| Formula | Space group | System | Theory | Remark | Result |
|---|---|---|---|---|---|
| Sn2O3H2 | R-3 | - | G0W0+BSE | - | median energy of the optical transitions 7.098 eV |
| Li2CdSiS2Se2 | Fmm2 | - | DFT (r2SCAN) | - | median energy of the optical transitions 6.721 eV |
| CuAlW2O8 | P-3m1 | - | DFT (PBEsol) | - | median energy of the optical transitions 6.955 eV |
| CaSnC2O6 | R-3 | - | DFT (PBEsol) | - | median energy of the optical transitions 7.142 eV |
| CsO2I | C2/c | - | MGGAC | - | median energy of the optical transitions 8.524 eV |
| ZnTe | P42/mnm | +3% shear strain between [110] and [001] | DFT (PBEsol) | - | median energy of the optical transitions 4.214 eV; energy relative to the unstrained cell 1.498 meV/atom; shear stress 0.556 GPa |
| Mg2PbZnTe4 | Pm | - | HSE06+BSE | - | median energy of the optical transitions 3.872 eV |
| BiAsSb2S3Te3 | Pm | - | r2SCAN+D3(BJ) | - | median energy of the optical transitions 2.254 eV |
| Na4AlGaF10 | C2/m | +3.6% shear, axes [100] and [010] | DFT (PBEsol) | - | median energy of the optical transitions 14.46 eV; energy relative to the unstrained cell 0.813 meV/atom; shear stress 0.558 GPa |
| BTe | Fmm2 | - | rev-vdW-DF2 | - | median energy of the optical transitions 4.583 eV |
| SiCl4 | I-43m | under 1.5 GPa pressure | HSE06+BSE | - | median energy of the optical transitions 9.784 eV |
| InGaS2Se | Cmc2_1 | - | TASK | - | median energy of the optical transitions 6.929 eV |
| CoGaO3 | P6_3/mmc | - | HSE06+BSE | - | median energy of the optical transitions 5.898 eV |
| BS | P-3m1 | - | rev-vdW-DF2 | - | median energy of the optical transitions 6.881 eV |
| LiBi2NbO6 | R3 | R3 order with 67% unlike pairs | HSE12s | doubtful: a label or description may not fit the structure that was computed | median energy of the optical transitions 6.788 eV |
| CaSnO3 | R-3 | +1.5% shear, axes [1-100] and [11-20] | DFT (r2SCAN) | - | median energy of the optical transitions 9.592 eV; energy relative to the unstrained cell 0.597 meV/atom; shear stress 0.948 GPa |
| Ga2AlB2N5 | Imm2 | +3.6% shear strain between [010] and [001] | DFT (r2SCAN) | - | median energy of the optical transitions 9.735 eV; energy relative to the unstrained cell 8.124 meV/atom; shear stress 8.201 GPa |
| Xe | Im-3m | under 0.5 GPa pressure | rVV10 | - | median energy of the optical transitions 9.438 eV |
| CaHF | P-43m | - | SCAN+rVV10 | - | median energy of the optical transitions 9.372 eV; energy relative to the F-43m order -7.366 meV/atom |
| CdHgGe2P3As | P1 | - | DFT (r2SCAN) | - | median energy of the optical transitions 3.409 eV |
| Sc3AlO6 | R3 | - | DFT (r2SCAN) | - | median energy of the optical transitions 8.717 eV |
| SiGe | P-4m2 | +1.5% biaxial strain in the (100) plane | DFT (PBEsol) | - | median energy of the optical transitions 3.387 eV; energy relative to the unstrained cell 5.412 meV/atom; mean in-plane stress, positive in tension 2.660 GPa |
| MoSe2 | P-6m2 | - | HSE06+BSE | - | median energy of the optical transitions 3.686 eV |
| RbScGaF7 | Immm | - | DFT (PBEsol) | - | median energy of the optical transitions 12.50 eV; energy relative to the Amm2 order -10.96 meV/atom |